First-principles data

DFT-r2SCAN run on amorphous 2:1:2 indium-gallium-zinc oxide, O atom (bonded to 2 Ga and 1 Zn at 1.80 to 2.00 Å), quenched, defect-free, sample ID 6 (remark: such values missed their lab check; a learned potential made the glass) finished: C_Q(¹⁷O) = 6.81 MHz, EFG asymmetry parameter η = 0.64
DFT-r2SCAN run on rhombohedral YOF in R-3m, rhombohedral, substitutional bromine impurity at the fluorine site (Br_F) (remark: this charge state isn't settled) finished: minimum Br–Y interatomic distance in charge state -2 = 2.64 angstrom, off-centre displacement of the Br atom at charge -2 = 0.30 angstrom